First-principles data

r²SCAN-D4//ωB97X-D3(BJ) gives dissociative electron ionisation of an isolated SnF<sub>2</sub>(NH<sub>2</sub>) molecule into SnF(NH<sub>2</sub>)⁺, atomic fluorine and 2 outgoing electrons (remark: not checked against measurements) a thermochemical onset at 0 K of 12.12 eV.

TASK predicts that a V_O defect in the vicinity of the polar-face 4H-SiC/nitrided SiO<sub>2</sub> interface (in amorphous SiO<sub>2</sub>, 2.3 Å from interface 2 (nitrided SiO<sub>2</sub> on C-face 4H-SiC(000-1)), site bonded to 2 Si) (remark: one site in one model; shallow levels aren't counted) has a trap charge state in equilibrium with E<sub>F</sub> at E<sub>v</sub> of 4H-SiC of 2 e and a stable defect charge in the n-type limit (E<sub>F</sub> = E<sub>CBM</sub>) of 4H-SiC of 0.00 e.